formula, space group, case, functional, remark, result
amorphous In-Zn oxide (In:Zn = 1:5), -, "O atom (bonded to 2 In and 2 Zn; 3.08 Å from the defect) at an O vacancy holding one H (charge +1; as H on metal; the missing O was bonded to 2 In and 2 Zn; nearest metals Zn at 2.0 Å, In at 2.2 Å, Zn at 2.3 Å, In at 2.4 Å and In at 2.8 Å)", HSE06 on r2SCAN geometries, such values missed their lab check; a learned potential made the glass, quadrupole coupling C_Q of ¹⁷O 3.18 MHz
corundum-type Ga2O3, -, "manganese-on-gallium substitution, charge state +1, 3 unpaired electrons", HSE06, -, distance from Mn to O (the 3 nearest O) 1.88 Å; stretching force constant between Mn and O (the 3 nearest O) 6.9 eV/Å²; distance from Mn to O (the 4th to 6th nearest O) 1.95 Å; stretching force constant between Mn and O (the 4th to 6th nearest O) 4.6 eV/Å²
single F atom adsorbed on monolayer 1T-HfS2, -, -, PBEsol, the same calculation in r2SCAN+rVV10 missed its lab check on barriers, hopping diffusion barrier in the easiest direction 0.805 eV
amorphous In-Zn mixed oxide with a molar In-to-Zn ratio of 1:2, -, "Zn atom (bonded to 4 O; 3.06 Å from the defect) at interstitial H (charge -1; as a hydroxyl; nearest metals Zn at 2.7 Å, In at 2.7 Å, Zn at 2.8 Å, Zn at 3.1 Å and Zn at 3.1 Å)", HSE06 on r2SCAN geometries, "such values missed their lab check; a learned potential made the glass; it may ionize in a larger cell; metals trap two of the electrons, and in HSE06 such forms are almost never as stable as charge +1; includes a lasting rearrangement of the glass", quadrupole coupling C_Q of ⁶⁷Zn 21.0 MHz
transition state of the gas-phase insertion Si(CH3)3(N(CH3)2) + SiHCl → CH3N(CH3)Si(CH3)2SiHClCH3, -, via the spin-singlet route, ωB97X-D3(BJ), -, magnitude of the imaginary frequency 303 cm-1; total Hirshfeld charge on the first reactant's atoms 0.15 e
polar Pca2₁ phase of HfO2 with 6.25 cat.% Mg and compensating vacancies on 3.12% of O sites, -, "(111) layer strained biaxially by -2%, random alloy modelled by a single Hf30Mg2O62 SQS, no domain walls, long axis as 1 and polarization direction as 3, fluorite taken as the nonpolar reference", PBEsol, not checked against measurements, piezoelectric constant e33 -1.19 C/m²; piezoelectric constant e31 -0.65 C/m²; piezoelectric constant e32 -1.15 C/m²; piezoelectric constant e15 -0.01 C/m²; piezoelectric constant e24 0.71 C/m²
otherwise H-covered diamond(001)-2×1, -, "reaction CH3* + H* → CH4(g) (recombinative desorption) at the two atoms of one dimer (C-CH3 and C-H), 1.01 nm² cell", r2SCAN+rVV10, the saddle covers only part of the step, Bader charge of the reacting H atom at the transition state 0.13 e
NbSi2, P6222, Ta migration by the interstitial mechanism, r2SCAN, -, Bader charge of Ta (in the lowest state) 0.87 e; magnetic moment of Ta (in the lowest state) 0 μB; relaxation volume (in the lowest state) 22.5 Å³; shortest Ta-Si distance (in the lowest state) 2.57 Å; shortest Ta-Nb distance (in the lowest state) 2.59 Å
neutral complex [Sc(SO4)(OH)(H2O)5] in water, -, "pentagonal bipyramidal, singlet, ligand bound by 1 sulfuryl O; ligand, in any protonation state: sulfate", B3LYP-D4/C-PCM with no outer waters, -, O-H bond length of the most positive H 0.971 Å; zero-point energy 401.3 kJ/mol; coordination number of Sc 7
bixbyite In2O3, Ia-3, "Ge on In's site next to Zn on In's site, charge +1, spin 1/2, on the In site with 6 O at a mean 2.18 Å and the In site with 6 O at a mean 2.19 Å, about C1 symmetry, nucleus: In with 6 O at 2.11 to 2.43 Å, 2.43 Å from the atom with the most spin", HSE06, "a lower, rearranged state exists; the isotropic part lacks core polarization", principal ¹¹⁵In hyperfine value (smallest in size) -207 MHz; principal ¹¹⁵In hyperfine value (middle in size) -214 MHz; principal ¹¹⁵In hyperfine value (largest in size) -215 MHz
the aqueous cleavage of the Ge-Ge bond of Ge(GeH3)(OH)F-GeH3 (a cluster model of germanium) by HF2⁻, -, "3 further explicit waters, etchant at 1 mol/L, associative path", ωB97M-V/SMD//B3LYP-D4, this method missed its lab check, electronic energy of the reactant complex relative to the separated reactants -38.3 kJ/mol; electronic energy of the first intermediate relative to the separated reactants (adduct) -48.0 kJ/mol; electronic energy of the second intermediate relative to the separated reactants (with the bond broken and a new group on the center) 55.9 kJ/mol; electronic energy of the third transition state relative to the separated reactants (H transfer) 67.8 kJ/mol; electronic energy of the product complex relative to the separated reactants -68.8 kJ/mol
α-cristobalite SiO2(101) with 4.9 single silanols per nm², -, "band of the skeletal bend at N bonded to two C and Hf (mixed with the skeletal bend at Hf bonded to three N and two O; bend of OH bonded to Hf and Si; the 3rd highest in wavenumber of 3 such; one mode per cell) at the reacting site after the step O-H* + Hf(NEt2)4 → O-Hf(NEt2)3* + HNEt2, 1.6 nm² cell", rev-vdW-DF2, not checked against measurements; the product may have lower forms, "infrared intensity (per cell, field normal to the surface) 2.4 km/mol"
amorphous Ga-Zn oxide (Ga:Zn = 2:1), -, "Ga atom (bonded to 4 O; 3.60 Å from the defect) at an O vacancy holding one H (charge -1; as H on metal; the missing O was bonded to 3 Ga; nearest metals Ga at 1.5 Å, Ga at 1.7 Å, Ga at 2.1 Å, Zn at 3.6 Å and Ga at 3.6 Å)", r2SCAN, "not checked against measurements; a learned potential made the glass; metals trap two of the electrons; without the cell's charged background, about 0.2 eV higher per unit of positive charge; with the core hole its sign may differ", initial-state Ga 1s binding-energy shift (relative to its element's mean in the defect-free film) -0.14 eV; initial-state Ga 1s binding-energy shift (relative to the same atom without the defect) -0.09 eV
sphalerite (ZnS), -, interstitial tantalum, G0W0@r2SCAN + r2SCAN relaxation energies, "a lower state may be missing; spin-orbit coupling matters here, and is left out; less sure for a partly filled d or f shell; a charge may not be stable; an unsure finite-size correction; the host's gap may be too narrow; not converged with the cell's size; not checked against measurements", transition level above valence band (+5/+4) 0.44 eV
3C-GaP, -, "interstitial hydrogen next to a magnesium-on-gallium substitution, charge -1, spin 1/2, about Cs symmetry, nucleus: P with 4 Ga at 2.35 to 2.37 Å, 2.37 Å from the atom with the most spin", DD-PBE0 on HSE06 geometries, this charge is never the stable one, net spin on the atom (in its Voronoi cell) 0.065 electrons
amorphous In-Ga-Zn-O (In:Ga:Zn = 1:3:2), -, "O atom (of a hydroxyl; neighbours Ga at 1.91 Å (which has 4 O), Ga at 1.94 Å (5 O); H at 0.997 Å; 1.0 Å from the defect) at interstitial H (charge +1; as a hydroxyl; nearest metals Ga at 2.4 Å, Ga at 2.5 Å, Ga at 2.5 Å, Zn at 2.6 Å and In at 3.1 Å), 1 eV broadening, energies calibrated against the measured ZnO peak", LAK with a full core hole on r2SCAN geometries, not checked against measurements; a learned potential made the glass, peak cross-section of the O K-edge absorption (the only peak) 1.49 Mb
water attack on cluster-modeled SiCN (SiF3-NHSi(CH3)3) with Si-N bond rupture in aqueous solution, -, "in neat water with 3 additional explicit waters, associative route", ωB97M-V/C-PCM//B3LYP-D4, "this method missed its lab check; no saddle was found, so a constrained structure stands in for it", "Gibbs energy of the fourth transition state relative to the separated reactants (Si-N breaks, 25 °C) 9.6 kJ/mol"
CuAl2, I4/mcm, "unsupported (110) film with a thickness of 4.8 nm, made, 45 atomic planes thick, aluminum outermost on each side, initially 1.35 Å from the aluminum plane beneath", RPBE on rescaled r2SCAN geometries, -, density of states at the Fermi level 0.351 states/(eV atom)
silicon oxidation by aqueous H2O2 in the cluster approximation (Si-Si bond of Si(SiH3)F2-SiH3), -, "no further explicit waters, etchant at 1 mol/L, one-step oxidation", ωB97M-V/SMD//B3LYP-D4, "this method missed its lab check; a closed shell was kept, though an open one is lower; probably too high, as this functional overestimates saddles with a long O-O bond", "electronic energy of the transition state relative to the separated reactants (2 Si-O bonds form, Si-Si breaks, O-O breaks and H transfer) 95.3 kJ/mol"
"*MoO2I2 → *MoO2I + *I on CO*-precovered Mo(321), 7.2 CO* nm⁻²", -, 1.11 nm² of surface per periodic cell, optB88-vdW//rev-vdW-DF2, "the same calculation in rev-vdW-DF2 missed its lab check on clean surfaces' barriers; the saddle has no imaginary mode on a rigid slab; the surface itself rearranges; the layer rearranges into a higher form than its reference, and a lower one may exist", "energy of the transition state relative to the gas-phase reactant -4.59 eV; energy of the transition state less that on the clean surface, both relative to the gas 2.11 eV"
the aqueous oxidation of the Ge-H bond of GeH(SiH3)2-H (a cluster model of SiGe) by H2O2 with F⁻, -, "3 further explicit waters, etchant at 1 mol/L, its parts already together, one-step oxidation", ωB97M-V/C-PCM//B3LYP-D4, this method missed its lab check, Gibbs energy of the reactant complex relative to the separated reactants (25 °C) 34.9 kJ/mol; Gibbs energy of the product complex relative to the separated reactants (25 °C) -321.4 kJ/mol
gaseous AlMe2(hmds), -, name: (bis(trimethylsilyl)amido)dimethylaluminium, ωB97X-D3(BJ), -, Al-C distance (center to ligand) 1.952 Å; Al-N distance 1.803 Å; C-Al-C angle 121 degrees; C-Al-N angle 120 degrees
CH2N(CH)CH2CH2N on the Co/Si-terminated (110) surface of CoSi2, -, -, r2SCAN+rVV10//rev-vdW-DF2, the same calculation in rev-vdW-DF2 missed its lab check, "formation energy (against CH4(g), NH3(g) and H2(g)) 4.03 eV"
HfBr* + H* → Hf* + HBr* on Hf/N-terminated HfN(100), -, -, rev-vdW-DF2, "this method missed its lab check; freeing the products takes more than this barrier; probably too high; only an estimate, as no saddle converged; a reactant or product has no intact minimum", activation barrier from the separately adsorbed reactants 3.19 eV